With PBEsol, we obtain for Si: silicon with 1 Ga, 1 N and 2 H added, and 1 Si removed, structure 912d5f an energy relative to the starting structure of -0.19 eV.